Crystal & Case & Theory & Remark & Fermi contact hyperfine constant of ⁷⁵As [MHz] & ⁷⁵As anisotropic hyperfine constant b (A∥ = a + 2b) [MHz] \\
\hline
cubic GaAs & vacancy-Si pair (V$_{As}$–Si$_{Ga}$), charge +1, spin 1/2, about Cs symmetry, nucleus: As with 4 Ga at 2.45 to 2.46 Å, 6.18 Å from the atom with the most spin, mean of 2 alike & r2SCAN on HSE06 geometries & this charge is never the stable one; the isotropic part lacks core polarization; in a test radical the isotropic part was over 25% off the all-electron value & 29.7 & 5.93 \\